Simulation summary

Within hybrid DFT (HSE06), As4 Rh4 S3 Se1 [Cm, #8] (remark: doubtful: it includes the strain energy of another functional's geometry) is found to have a ΔE$_{mix}$ vs. Pmn21 RhAsS and Pmn21 RhAsSe of 7.985 meV/atom.